PtSe$_{2}$/CuInP$_{2}$Se$_{6}$ heterostructure (monolayer on polar monolayer), √3×√3 on 1×1 cells, rotated by 30°, the polar layer strained to fit, as the polar layer's dipole switches from away from PtSe2 to toward it by r2SCAN+rVV10 (remark: not checked against measurements) → ΔE per unit area -1.05 meV Å⁻², variation of the out-of-plane electrostatic potential step Δφ (upper vacuum minus lower vacuum) 0.677 V, change in valence band alignment (VBM of PtSe$_{2}$ referenced to the polar layer's VBM) -0.289 eV, change in ΔE$_{C}$ (E$_{C}$ of PtSe$_{2}$ minus E$_{C}$ of the polar layer) -0.364 eV, relative electrostatic potential shift ΔV$_{avg}$ (PtSe$_{2}$ atomic-site average minus polar-layer atomic-site average) 0.308 V
low-density a-InGaZnO$_{4}$ model with ρ = 4.75 g·cm⁻³, O atom (bonded to 2 In and 1 Zn; 2.52 Å from the defect) at an O vacancy holding two H (charge 0; as two H on metals; the missing O was bonded to 2 In and 1 Ga; nearest metals Ga at 1.7 Å, In at 2.0 Å, In at 2.4 Å, Ga at 3.3 Å and Zn at 3.8 Å) by r²SCAN (remark: such values missed their lab check; a learned potential made the glass) → C_Q(¹⁷O) 5.30 MHz, asymmetry parameter η of the electric field gradient tensor 0.64
the gas-phase ion-pair formation e⁻ + W(CO)4(PF3) → W(CO)4⁺ + PF3⁻ + e⁻ by ωB97M-V//ωB97X-D3(BJ) (remark: not checked against measurements; far from the other functionals) → thermodynamic threshold energy at 0 K 9.97 eV
Ir_4 on clean GaN(10$\bar{1}$0), before reaction with the surface by HSE06+D3(BJ)//r2SCAN+rVV10 (remark: the same calculation in r2SCAN+rVV10 missed its lab check; a larger cell may hold a lower, longer shape; the flat form isn't level) → energy of the heaped or upright form less the flat-lying form 0.53 eV